LaAuSe2 (C2/m, #12); GW (G0W0 from r²SCAN); theoretical E_gap 1.92 eV
ZrVS3Se (P3m1, #156); rev-vdW-DF2; theoretical E_gap 0.00 eV
GdAg2Si2 (I4/mmm, #139); r²SCAN; DOS within ~0.4 eV of EF 0.233 states/eV per atom; highest phonon frequency at q = 0 for the cell used in the calculation 471.6 1/cm; largest atomic spin magnetic moment 7.115 Bohr magnetons
cubic tungsten trioxide; SevenNet-l3i5 (machine-learned potential) (remark: without LO-TO splitting); highest Γ-point phonon frequency 587 1/cm